Computed values

HfSn3O8 (No. 12) by r2SCAN => mean distance from the Sn site to its 6 nearest neighbours 2.071 Å
TiSn3SSe7 (No. 6) by r2SCAN+D3(BJ) => mean distance from the Sn site to its 6 nearest neighbours 2.688 Å
VSnSe4 (No. 12) by rev-vdW-DF2 => mean distance from the Sn site to its 6 nearest neighbours 2.756 Å
SnTi2Se6 (C2/m) by r2SCAN+D3(BJ) => mean distance from the Sn site to its 6 nearest neighbours 2.683 Å
Sn3SSeTe (Cm) by PBEsol => mean distance from the Sn site to its 6 nearest neighbours 2.999 Å
Mg2ZnSnO4 (No. 12) by r2SCAN => mean distance from the Sn site to its 6 nearest neighbours 2.468 Å
SnSeS (No. 10) by r2SCAN => mean distance from the Sn site to its 6 nearest neighbours 2.882 Å
Sn4Se5S3 (Pm) by r2SCAN+D3(BJ) => mean distance from the Sn site to its 6 nearest neighbours 2.658 Å
Y2Ag2ZrSnS8 (No. 12) by HSE06 => mean distance from the Sn site to its 6 nearest neighbours 2.588 Å
Sn6SSe2Te3 (C2/m) by r2SCAN => mean distance from the Sn site to its 6 nearest neighbours 3.081 Å
TiTa2SnS8 (No. 10) by r2SCAN+D3(BJ) => mean distance from the Sn site to its 6 nearest neighbours 2.552 Å
GeSn3O8 (No. 10) by PBEsol => mean distance from the Sn site to its 6 nearest neighbours 2.061 Å
SnS2O8 (No. 12) by r2SCAN+rVV10 => mean distance from the Sn site to its 6 nearest neighbours 2.076 Å
Sn8S5SeTe2 (P2/m) by r2SCAN => mean distance from the Sn site to its 6 nearest neighbours 2.992 Å
SrSn2NiF8 (No. 10) by PBEsol => mean distance from the Sn site to its 6 nearest neighbours 2.387 Å
SnSeO5 (No. 15) by r2SCAN => mean distance from the Sn site to its 6 nearest neighbours 2.076 Å
Sr2SnIrO6 (No. 12) by r2SCAN => mean distance from the Sn site to its 6 nearest neighbours 2.055 Å
Sc4SnAsTe2 (P2/m) by r2SCAN => mean distance from the Sn site to its 6 nearest neighbours 2.846 Å
SnPtSSe3 (No. 8) by HSE06+D3 => mean distance from the Sn site to its 6 nearest neighbours 2.640 Å
SnZr2Se3Te2S (No. 8) by r2SCAN+D3(BJ) => mean distance from the Sn site to its 6 nearest neighbours 2.803 Å
Sn2Ta2Se7Te (No. 6) by r2SCAN+D3(BJ) => mean distance from the Sn site to its 6 nearest neighbours 2.722 Å
SnTiSe4 (No. 12) by r2SCAN+rVV10 => mean distance from the Sn site to its 6 nearest neighbours 2.699 Å
SnPtS2Se2 (No. 6) by rev-vdW-DF2 => mean distance from the Sn site to its 6 nearest neighbours 2.693 Å